[HSE06] tetragonal NbRhNi₂ (P4/mmm, no. 123): calculated band-gap energy = 0.00 eV
[r²SCAN] tetragonal MgScGa₆ (P4/mmm, no. 123): calculated band-gap energy = 0.00 eV